Compound  Case  Method  Remark  Solution energy (taking up rock-salt SrO and giving off rock-salt MgO) [eV per Sr]  Δ(E_vac,near − E_vac,far) on doping (faces near to and far from the dopants) [eV]
7-cation-layer free-standing (100) slab of NaCl-type MgO (Fm-3m)  3x3 cell, bare film, Sr-doped at 1 Mg sites, cell area 79 Å², dopants at the surface cation sites  r²SCAN on r²SCAN+rVV10 geometries  not checked against measurements  0.185  -1.06